Sc₃Mg intermetallic in P6₃/mmc
functional: DFT-r2SCAN
per-atom electron population of the occupied Sc(3d) states: 1.9
normalized first moment of the occupied Sc 3d projected density of states about E_F: -0.88 eV

nickel platinum telluride (NiPtTe₂) in R3m
functional: r²SCAN+rVV10
per-atom electron population of the occupied Te(5p) states: 4.1
normalized first moment of the occupied Te 5p projected density of states about E_F: -3.76 eV